Simulation summary

Formula; Symmetry; System; Functional; Remark; Result
Fe3Al13; #161; (10-11) facet, terminated by 3 Al, with Fe beneath; r2SCAN; -; work function φ 4.35 eV
InGa3Se4; P63mc; Se vacancy, site 2b at 1/3 2/3 0.46; r2SCAN+rVV10 with HSE06 band edges; further charges may be stable; 300 K emission peak width (FWHM) for capture of a VBM hole by the -1 charge state 0.29 eV
4H-silicon carbide; -; (Cl(C)–Sc(Si)) defect complex; HSE06; shallow levels aren't counted; "highest charge state in which the defect is stable 2 e; most negative thermodynamically stable charge state -2 e"
gallium arsenide; -; interstitial B (B(i)) diffusion, +1 charge state; r2SCAN; -; 3D migration energy barrier Em 0.74 eV
Y5Si4; Pnma; (010) surface, ending in Si over Y; r2SCAN; -; outward relaxation of surface Si atoms relative to the slab center -0.14 Å
alpha-AgI3O8; -; Ag(i) center, in equilibrium with the phases into which the crystal would decompose; r2SCAN with HSE06 band edges; -; "formation energy (charge +1, Fermi level at VBM) -0.49 eV; formation energy (charge -1, Fermi level at VBM) 3.63 eV"
LaFeB; #129; -; r2SCAN+rVV10; -; net magnetization 0.00 μB/atom
BaNb2V2O11; #166; (0001) facet, terminated by a half layer of Ba, with O beneath, from the bulk band edges; HSE06; -; ionization potential 6.30 eV
Ti5MoN6; C2/m; dilute S solute; r2SCAN; it replaces N; "dissolution energy at saturation 2.93 eV; volume change 11.5 Å³ per solute atom"
MgCoGe; #129; (001) facet, Mg-terminated, with Ge beneath; r2SCAN; -; work function φ 3.34 eV
zinc oxide; -; (S(O)–Va(Zn)) defect complex; HSE06; "S_O–v_Zn(+4) can rearrange into a lower defect; S_O–v_Zn(+4) may not be converged; S_O–v_Zn can rearrange into a lower defect"; "(4+/+) defect level above the top of the valence band 0.97 eV; (4+/+) defect level below the bottom of the conduction band 1.56 eV"
Li2SnSe3; #9; (11-1) facet, Sn-terminated, with Li beneath, from the bulk band edges; HSE06; -; CBM depth below vacuum 4.15 eV